Calculated properties

At the ωB97X-D3(BJ) level, the gas-phase reaction Si(OCH3)3(CH2CH2CH3) + cyclo[CH2SiH2CH2SiH2] → Si(OCH3)2(CH2CH2CH3)(CH2SiH2CH2SiH2OCH3) (second reactant: a molecular model of a carbosilane ring of two Si; surface modeled: a low-k organosilicate) shows a reacting Si-O bond length in reactant 1 of 1.64 angstrom, a Mayer bond order of the first reactant's reacting silicon–oxygen bond of 1.21, a q_Hirshfeld(Si) in the first reactant of 0.51 e, a reacting Si-C bond distance in reactant 2 of 1.89 angstrom, a Mayer bond index for the Si-C bond that reacts in the second reactant of 1.03 and a q_Hirshfeld(Si) at the reaction site in reactant 2 of 0.34 e.
According to HISS, interstitial C in wurtzite AlN (P63mc) (net spin 1 μB at charge +1 and 2 μB at charge 0) (remark: the spin is unsure) has a configuration coordinate displacement ΔQ for the +1/0 transition of 1.42 amu^½ Å and a maximum displacement of any atom between the q = +1 and q = 0 geometries of 0.23 angstrom.
According to hybrid DFT (HSE06), substitutional vanadium (V on W) in free-standing 1L 2H-WSe2 (remark: a hybrid suits the metal reservoir poorly; not checked against measurements) has a formation energy for q = 0, chemical potentials from bcc V and bcc W of -0.21 eV.
According to harmonic transition-state theory on RPBE//rev-vdW-DF2, the elementary step SiHF2* + * → SiHF* + F* on Rh(211) (remark: only an estimate, as no saddle converged; further bonds break past the saddle) has a decadic logarithm of the forward rate coefficient in s⁻¹ at 200 °C of 3.8, a decadic logarithm of the forward rate coefficient in s⁻¹ at 300 °C of 5.3, a decadic logarithm of the forward rate coefficient in s⁻¹ at 400 °C of 6.4 and a log10(k_rev/s⁻¹) at 300 °C, per site at unit coverages of 6.7.